[r2SCAN+U] Cu7GaCr6O14 in R-3: gain of a spin spiral over the lowest collinear order = 0.0 meV per magnetic atom, twist of the spin spiral = 0 ° per nm, angle from collinear of the spiral's nearest spins that turn = 0.00 °
[r2SCAN+U] KSr2Ti2OsO9 in P-3m1, #164: gain of a spin spiral over the lowest collinear order = 9.8 meV per magnetic atom, twist of the spin spiral = 433 ° per nm, period of the spin spiral = 8 Å, angle from collinear of the spiral's nearest spins that turn = 60 °
[r2SCAN+U] FeMoF7 in Imma, #74: gain of a spin spiral over the lowest collinear order = 0.0 meV per magnetic atom, twist of the spin spiral = 0 ° per nm, angle from collinear of the spiral's nearest spins that turn = 0.00 °
[r2SCAN+U] MgV4O10 in P-1: gain of a spin spiral over the lowest collinear order = 0.0 meV per magnetic atom, angle from collinear of the spiral's nearest spins that turn = 0.00 °, twist of the spin spiral = 0 ° per nm
[r2SCAN] CoRu7 in P-6m2, #187: gain of a spin spiral over the lowest collinear order = 6.5 meV per magnetic atom, period of the spin spiral = 8 Å, angle from collinear of the spiral's nearest spins that turn = 69 °, twist of the spin spiral = 476 ° per nm
[r2SCAN+U] CuFeRh2O5 in P-6m2: gain of a spin spiral over the lowest collinear order = 19.3 meV per magnetic atom, twist of the spin spiral = 753 ° per nm
[r2SCAN] Ti5FeSb6 in P-3m1, #164: gain of a spin spiral over the lowest collinear order = 0.0 meV per magnetic atom, twist of the spin spiral = 0 ° per nm, angle from collinear of the spiral's nearest spins that turn = 0.00 °
[r2SCAN] MnCo3Al4 in P4/mmm: gain of a spin spiral over the lowest collinear order = 0.0 meV per magnetic atom, twist of the spin spiral = 0 ° per nm, angle from collinear of the spiral's nearest spins that turn = 0.00 °, share of a twist's cost that competing couplings take away = 15 %
[r2SCAN] YMnNi2As2 in P-3m1: gain of a spin spiral over the lowest collinear order = 0.0 meV per magnetic atom, twist of the spin spiral = 0 ° per nm, angle from collinear of the spiral's nearest spins that turn = 0.00 °
[r2SCAN+U] ZnNiO2 in R-3m, #166: gain of a spin spiral over the lowest collinear order = 0.5 meV per magnetic atom, twist of the spin spiral = 177 ° per nm, period of the spin spiral = 20 Å, angle from collinear of the spiral's nearest spins that turn = 53 °
[r2SCAN+U] gallium iron oxide in Cm, #8: gain of a spin spiral over the lowest collinear order = 4.3 meV per magnetic atom, twist of the spin spiral = 481 ° per nm, period of the spin spiral = 7 Å, angle from collinear of the spiral's nearest spins that turn = 33 °
[r2SCAN+U] Cu2CdO4 in Fd-3m, #227: gain of a spin spiral over the lowest collinear order = 0.4 meV per magnetic atom